Simulation summary

Calculations on gaseous TeOCl⁻ (singlet, anion of: chlorooxotellurium) with ωB97X-D3(BJ) (remark: a ground state's spin is unsure) yield a distance between the tellurium and oxygen atoms of 1.838 Å, a distance between the tellurium and chlorine atoms of 2.472 Å and an angle Cl-Te-O of 105 °.